First-principles data

HSE12s run on CaC12 (P6/mmm), sheet, 2 layers finished: electron work function = 3.51 eV
r2SCAN+D3(BJ) run on cubic PtPS (P2_13), (001) surface plane, t_film = 5.8 Å finished: electron work function = 4.96 eV
HSE06 run on CaMg2Rh (Pnma), (010) surface, 11.7 Å film finished: electron work function = 3.26 eV
r2SCAN run on monoclinic Ag4Pt7 (C2/m), (001) surface plane, t_film = 13.4 Å finished: electron work function = 5.45 eV